Simulation summary

Q: What does PBEsol on HSE06 geometries give for Sc on Hf's site next to interstitial H in HfO2 (Pca21) (charge -1, spin 1/2, about C1 symmetry) (remark: this charge is never the stable one; the electron may be partly the host's own)?
A: The total hydrogen spin population is 0.23 electrons, the total hafnium spin population is 0.44 electrons, the total oxygen spin population is 0.33 electrons and the total scandium spin population is 0.01 electrons.